First-principles data

rev-vdW-DF2//r2SCAN+rVV10 predicts that the etch step (*Si)Si(OH)3 + H2O(g) + H2O(g) → *SiH + H2O(g) + Si(OH)4(g) (H2O breaking the last Si-Si back bond, with a second H2O as the proton's relay; once the site has reacted with 2 H2O) on H-covered Si(111) with one adatom bound to each topmost Si (supercell cross-section 1.15 nm²) (remark: r2SCAN+rVV10 missed its lab check on barriers; may include the relief of strain in an etched pit) has a reverse barrier (from an intermediate) of 2.23 eV.